First-principles data

crystal; space group; case; functional; result
Cd5SeS4; I-4m2; -; r2SCAN meta-GGA; electronic permittivity by r2SCAN 5.70
Cr3Si4; I4/mmm; -; DFT (PBEsol); "density 5.51 g/cm³; energy above competing phases 53 meV/atom; states at Fermi level 0.39 per eV per atom"
CrAl6; Cmcm; -; r2SCAN meta-GGA; "shear modulus 56 GPa; Young's modulus 139 GPa"
Sr₈Ga₈O₁₉ (strontium gallium oxide); Cm; -; HSE06 hybrid DFT; "calculated band gap with spin-orbit coupling 3.22 eV; density 5.45 g/cm³; energy above competing phases 72 meV/atom"
Zr₄GaC₂ (zirconium gallium carbide); P6₃/mmc; -; r²SCAN+rVV10; formation energy -0.79 eV/atom
(111̄) ZnCu₂SiTe₂Se₂ surface; C2; -; r²SCAN+rVV10; surface energy 0.50 J/m2
intermetallic BaPtGa₃; Cmcm; -; r²SCAN+rVV10; bulk modulus 72 GPa
Sr24NbW7O48; P-1; -; r²SCANh; formation energy -2.97 eV/atom
BaNiF₆ (barium nickel fluoride); R3̄m; start: r²SCAN; GW (G0W0@r²SCAN); calculated band gap 5.08 eV
BiSc₃Nb₄P₈O₄₈S₄; P1; -; an optimally tuned hybrid (PBE-based, with a spin-orbit correction); calculated excess of the least direct gap over the band gap, by the optimally tuned hybrid 0.00 eV
(110) FeZnGe₂O₆ surface; C2/c; -; r2SCAN meta-GGA; work function 4.63 eV
In₃₁CuTe₁₆S₃₂; Cm; NSP calculation; r²SCAN+rVV10; formation energy -0.58 eV/atom